| Compound | Space group | Case | Functional | Remark | Result | experiment |
|---|---|---|---|---|---|---|
| silicon phosphide | - | neutral P vacancy in a sheet, 64-atom simulation cell | r²SCAN+D3(BJ) | - | work function φ 5.31 eV | - |
| MgLa₂InN | No. 123 | Pb on the Mg site, 1 of 6 replaced | LDA | - | density of states within about 0.4 eV of the Fermi energy 0.445 states/eV per atom | - |
| Cu3SbS4 | Pmn21 | P substituting for S (site 2 of 3), 1 in 16 | MS-PBEl | - | density of states within about 0.4 eV of the Fermi energy 0.284 states/eV per atom | - |
| β1-Cu3Al | Fm-3m | Ir substituting for Al, 1 in 8 | PET-OMat-S (machine-learned potential) | - | ΔE_sub 1.38 eV | - |
| Ta3WMo | C2/m | (010) surface, 4.5 Å film | vdW-DF2 | doubtful: it includes the strain energy of another functional's geometry | surface formation energy 2.30 J/m² | - |
| Y₂CuGa | - | (110) thin film, thickness of about 7 Å, with substitution of the outermost Ga by In | HSE06 | - | work function φ 3.89 eV | - |
| Sr₄YTe₅ | No. 87 | - | PET-OMAD-S (machine-learned potential) | without LO-TO splitting | highest optical phonon frequency at Γ 146 1/cm | - |
| In₂GaAl₃Sb₆ | No. 25 | neutral Ga-on-In antisite, 48-atom simulation cell | DD-RSH-CAM | - | calculated largest spacing between adjacent energy levels near the Fermi level 1.077 eV; calculated HOMO-LUMO energy gap ΔEHL 1.077 eV | - |
| Nb₃W₅ | No. 229 | neutral C interstitial, 32-atom simulation cell | r2SCAN | - | density of states within about 0.4 eV of the Fermi energy 0.466 states/eV per atom | - |
| In5P4Sb | I-4m2 | - | LDA | - | VRH shear modulus G 29.86 GPa; Hill-averaged Young's modulus 77.44 GPa; stiffness matrix element C11 111.8 GPa; stiffness matrix element C12 29.51 GPa; stiffness matrix element C13 50.07 GPa | - |
| indium sulfide | No. 55 | Br on the S site (site 2 of 3), 1 of 24 replaced | HSE06+D3(BJ) | - | calculated largest spacing between adjacent energy levels near the Fermi level 1.994 eV; calculated HOMO-LUMO energy gap ΔEHL 0.000 eV | undoped In2S3 (β, I41/amd): band gap 2.1 eV (indirect) |
| HfMn₄P₂ | No. 136 | - | HSEsol | - | calculated band gap 0.00 eV | - |
| V2MoRu | P4/mmm | - | WC | - | density of states within about 0.4 eV of the Fermi energy 0.681 states/eV per atom | - |
| ZrFe₂Al | No. 71 | - | HSEsol | doubtful: the cells may be in different spin or electronic states, so their differences needn't come from the stated change | cell volume per atom 15.2 A^3/atom | - |
| Pd₃Cd | No. 221 | - | PET-OMat-S (machine-learned potential) | - | cell volume per atom 16.4 A^3/atom | - |
| GaAl₇P₇As | No. 8 | neutral Li interstitial, 32-atom supercell, referenced to the pure elements | PET-OMAD-S+D3(BJ) (machine-learned potential) | - | E_form -0.84 eV | - |